α-quartz SiO2(10-10) with 7.6 vicinal silanols per nm², recoil ejection of O from the surface, momentum imparted along the outward normal to O lying 1.12 Å below the uppermost atom and held to the surface by 2 O-Si bonds, 1.31 nm² surface cell at 0 K / r2SCAN molecular dynamics (remark: not checked against measurements; from the kinematics of one elastic head-on hit from behind, so not a sputtering threshold) / minimum He ion energy needed to transfer the threshold recoil energy: 18.6 eV / minimum Ne ion energy needed to transfer the threshold recoil energy: 12.1 eV / minimum Ar ion energy needed to transfer the threshold recoil energy: 14.6 eV / minimum Kr ion energy needed to transfer the threshold recoil energy: 22.1 eV / minimum Xe ion energy needed to transfer the threshold recoil energy: 30.7 eV / critical electron-beam energy for recoil ejection: 80.4 keV
reaction MoCl4(g) + 2 SiH3Cl(g) → MoSi2(s) + 6 HCl(g) / r2SCAN+rVV10//rev-vdW-DF2 (remark: this method missed its lab check, putting depositions too far uphill) / electronic energy of reaction: 0.57 eV / reaction Gibbs energy at 200 °C with all gaseous species at partial pressures of 1 bar: -1.01 eV / reaction Gibbs energy at 300 °C with all gaseous species at partial pressures of 1 bar: -1.33 eV / reaction Gibbs energy at 400 °C with all gaseous species at partial pressures of 1 bar: -1.65 eV
bare anatase-phase TiO₂ (101) substrate, surface Ti atom (bonded to 5 O, and to O of the adsorbate; 0.7 Å below the adsorbate-free surface's top heavy atom) beside intact adsorbed hexafluoroacetylacetone (enol), θ = 0.86 nm⁻² / r2SCAN+rVV10 (remark: at best metastable, as a reacted form is lower) / smallest bonded Ti–O distance: 1.91 Å / maximum bond distance r_max(Ti–O): 2.12 Å / Ti–O bond length to the adsorbate: 1.93 Å
In at the Σ5 (001) twist grain boundary in bcc Mo, one solute atom per 0.99 nm² / r²SCAN (remark: only its sign was checked against measurements) / Rice-Wang ΔW_sep per solute, no solute migration to a better surface site after cleavage (< 0 embrittling): -1.43 eV / segregation-induced change in ideal work of fracture per unit area, solute staying at its as-cleaved site: -0.23 J/m^2
V_Si near the Al₂O₃/4H-SiC(0001) interface, in 4H-SiC, 4.0 Å from C-face Al₂O₃/4H-SiC(0001̄) interface 2, site coordinated by 4 C / HISS (remark: one site in one model; a metastable level in HSE06; the defect moves or rebonds away from this site; includes a wider rearrangement of the stack; involves a charge that breaks a bond of the interface's own; not converged with the cell's size; the same calculation in HSE06 missed its lab check) / thermodynamic transition level ε(+1/-3) relative to the 4H-SiC valence band maximum: 1.72 eV
the gas-phase ligand exchange BCl(CH3)2 + Al(CH3)3 → B(CH3)3 + Al(CH3)2Cl / ωB97M-V//ωB97X-D3(BJ) (remark: not checked against measurements) / ΔH of reaction at 298 K: -76.6 kJ mol⁻¹ / molar Gibbs energy change on reaction at 100 °C and a pressure of 1 bar: -74.4 kJ mol⁻¹ / molar Gibbs energy change on reaction at 200 °C and a pressure of 1 bar: -73.7 kJ mol⁻¹ / molar Gibbs energy change on reaction at 300 °C and a pressure of 1 bar: -72.9 kJ mol⁻¹ / molar Gibbs energy change on reaction at 400 °C and a pressure of 1 bar: -72.0 kJ mol⁻¹
gallium vacancy near the interface of SiO₂ with the two polar faces of Al₀.₂₅Ga₀.₇₅N, 0.8 Å into the Al0.25Ga0.75N from interface 1, the metal face, (0001), of Al0.25Ga0.75N against SiO2, at a site bonded to 3 N + 1 O / r²SCAN (remark: one site in one model; a metastable level in HSE06; includes a wider rearrangement of the stack; the same calculation in HSE06 missed its lab check) / (+1/0) charge transition level above the VBM of Al₀.₂₅Ga₀.₇₅N: 1.65 eV
bromine-passivated Si(100)-2×1 surface with one bromine atom on each dimer atom, etch step (*Si)2(*SiBr)SiBr + MeOH(g) → (*Si)2(*SiBr)Si(OCH3) + HBr(g) (MeOH replacing Br), in-plane cell area of 1.18 nm² / transition-state theory on HSE06-D3(BJ)//r2SCAN+rVV10 with a CCSD(T) cluster correction (remark: r2SCAN+rVV10 missed its lab check on barriers) / log10 of the reaction rate per free site in s⁻¹ from the gas phase at 1 Torr and 25 °C: -11.9 / log10 of the reaction rate per free site in s⁻¹ from the gas phase at 1 Torr and 250 °C: -6.6 / log10 of the reaction rate per free site in s⁻¹ from the gas phase at 1 Torr and 600 °C: -3.6 / common logarithm of the rate coefficient in s⁻¹ for crossing the barrier from the adsorbed state at 25 °C: -5.4 / common logarithm of the rate coefficient in s⁻¹ for crossing the barrier from the adsorbed state at 250 °C: 1.1
Al2O3 on In0.5Ga0.5As(110), As dangling bond (backed by two Ga and one In) with added F (charge -2; 1.7 Å into the In0.5Ga0.5As from the interface; nearest its centre are Ga at 1.5 Å, As at 1.6 Å and F at 1.6 Å) in a stack / PBEsol on HSE06 geometries (remark: atoms' shifts narrowly missed their lab check; one small model of the interface; the alloy is an ordered stand-in; the passivant doesn't stay bonded at the defect; the defect has rebonded away from its first site) / initial-state Ga 2p BE with the defect minus that without it, for one atom 3.5 Å from the defect center: -0.65 eV / initial-state In 3d BE with the defect minus that without it, for one atom 3.6 Å from the defect center: -0.56 eV / initial-state Ga 2p BE with the defect minus that without it, for one atom 3.7 Å from the defect center: -0.50 eV / defect-induced initial-state O 1s binding-energy shift for one atom 3.8 Å from the defect center (lower-valued of 2 site types at that distance): -1.79 eV / defect-induced ΔEB(O 1s) (initial state, one atom 3.8 Å from the defect center, higher of 2 distinct values there): -0.63 eV / initial-state Al 2p BE with the defect minus that without it, for one atom 4.0 Å from the defect center: -0.37 eV
the gas-phase protolysis Al(CH3)2Cl + PH3 → Al(CH3)2(PH2) + HCl / PW6B95-D3(BJ)//ωB97X-D3(BJ) (remark: the same calculation in ωB97M-V missed its lab check on activation energies; the saddle lies below the separated products) / ΔH‡ (298 K, singlet path, vs. separated reactants): 100.2 kJ mol⁻¹
AlRu (space group Pm3̄m), I bound to the Al vacancy / r²SCAN (remark: not checked against measurements; the lowest interstitial has a host atom off its site, which may take a high barrier to reach; the small cell strains the interstitial, raising its energy; the lone vacancy reconstructs, with one Ru atom moved from its own site to a site of Al) / log10 of the vacancy concentration per host atom required to trap 50% of the I at 100 °C: -116.2 / log10 of the vacancy concentration per host atom required to trap 50% of the I at 400 °C: -63.5 / log10 of the vacancy concentration per host atom required to trap 50% of the I at 800 °C: -39.0
amorphous In-Zn oxide (In:Zn = 1:2), O atom (neighbours Zn at 1.97 Å (which has 4 O), Zn at 2.07 Å (5 O), In at 2.08 Å (5 O), In at 2.29 Å (5 O); 2.93 Å from the defect) at an O vacancy (charge 0; the missing O was bonded to 1 In and 3 Zn; nearest metals Zn at 1.7 Å, Zn at 1.8 Å, In at 2.2 Å, Zn at 2.7 Å and In at 3.0 Å), 1 eV broadening, energy scale calibrated to ZnO's measured peak / r2SCAN with a full core hole (remark: such values missed their lab check; a learned potential made the glass; it may ionize in a larger cell; includes a lasting rearrangement of the glass) / O K-edge absorption threshold (taken at a cross-section of 0.25 Mb): 530.90 eV / O K-edge XAS centroid (528–548 eV): 538.23 eV / energy of the 1st of 2 peaks in the oxygen K-edge X-ray absorption spectrum: 532.2 eV / O K-edge NEXAFS peak energy (2nd peak out of 2): 537.5 eV
wurtzite GaN, complex of magnesium replacing gallium and beryllium replacing gallium (Mg_Ga–Be_Ga), charge -1, spin 1/2, about C1 symmetry, nucleus: Ga with 4 N at 1.94 to 1.96 Å, 3.43 Å from the atom with the most spin / HSE06 (remark: the isotropic part lacks core polarization) / ⁶⁹Ga principal hyperfine coupling constant (smallest in magnitude): -18.9 MHz / ⁶⁹Ga principal hyperfine coupling constant (second largest in magnitude): -20.3 MHz / principal value of A(⁶⁹Ga) with the greatest magnitude: -20.9 MHz
HfO₂ (space group Pca2₁), complex of yttrium replacing hafnium and strontium replacing hafnium (Y_Hf–Sr_Hf), charge 0, spin 1/2, about C1 symmetry, nucleus: Hf with 7 O at 2.02 to 2.25 Å, 4.39 Å from the atom with the most spin / PBEsol on HSE06 geometries (remark: a lower, rearranged state exists; the electron may be partly the host's own) / spin density integrated over the atom's Voronoi cell: 0.002 electrons
(CH₃)₂NNH₂* → CH₃N(CH₂)NH₂* + H* on EtCp-precovered Rh(111) (1.9 EtCp/nm²), A = 1.57 nm² / r2SCAN+rVV10//rev-vdW-DF2 (remark: the same calculation in rev-vdW-DF2 missed its lab check on clean surfaces' barriers; any barrier to entering the layer is left out; the slab's lower magnetic state isn't used) / saddle-point energy with respect to the gaseous reactant: -0.63 eV
N₂H₄ on the (101̄5) surface of ruthenium precovered with 8.9 NH species per nm², A = 1.35 nm² / rev-vdW-DF2 / nearest-neighbour N_ads–Ru_surf distance: 2.21 Å / longest N–H bond in the adsorbed species: 1.04 Å / d_N–N of the adsorbed species: 1.46 Å